First-principles data

- InGa₄Al₃Se₈ (P3m1, No. 156), Zn replacing Al (site 1 of 3), 1 in every 12 substituted: rVV10 (remark: doubtful: the moment doesn't fit the electron count, so bands are partly filled on this k-mesh) total spin magnetic moment of the cell 0.550 μ_B, largest atomic spin magnetic moment 0.036 μ_B
- Sc₄IrCu₂Zn (R3̄m, No. 166): PBEsol calculated E_gap 0.00 eV
- RuCoNi (C2/m, No. 12), (100) surface plane, 5.2 Å slab: HISS calculated E_gap 0.00 eV
- SrH₄N₂ (I4₁/amd, No. 141), (110) surface plane, 7.7 Å slab: LDA (remark: doubtful: it includes the strain energy of another functional's geometry) surface formation energy 0.47 J/m2
- ZrV₂ (P6₃/mmc, No. 194): HSE12s calculated E_gap 0.00 eV [experiment: ZrV2 (Fd-3m): band gap = 0 eV (a metal, no gap)]
- PbBiO₂F (P2₁/m, No. 11): AK13 calculated largest gap near EF 3.406 eV, calculated energy separation between the highest filled and lowest empty states 3.406 eV
- B2 CaHg, (110) surface plane, 10.5 Å slab: r²SCAN surface formation energy 0.66 J/m2
- CaNbBi2O8 (Cmmm): HSE12 calculated E_gap 0.00 eV